First-principles data

r²SCAN+rVV10 gives the CeO2 (111)/Zn (0001) interface (remark: this method failed a lab check: a work of adhesion's change between two substrates) a work of separation of 0.96 J/m², a work of adhesion (at most twice the metal's surface energy) of 0.96 J/m² and a contact angle of 48 degrees.
a dielectric-dependent hybrid with spin–orbit coupling predicts that the K0.5Na0.5Ta0.5Nb0.5O3–La0.5Y0.5ScO3 heterointerface, coherently strained to (001)-oriented KSbO3 (remark: this method failed a lab check: barrier for electrons) has an electron barrier from the first layer into the second of 2.894 eV.
r²SCAN+rVV10 predicts that P63/mmc Re(0001) on Pm-3m MgAu(111) has a work of separation of 2.71 J/m², a shortest distance across of 2.79 Å and a contact potential of 0.87 eV.
a dielectric-dependent hybrid with spin–orbit coupling predicts that β-AlGaO3/β-AlIn0.25Ga0.75O3 on β-AlIn0.25Ga0.75O3(001) has an electron barrier from the first layer into the second of -0.399 eV, a calculated first layer's gap of 6.111 eV and a calculated second layer's gap of 5.753 eV.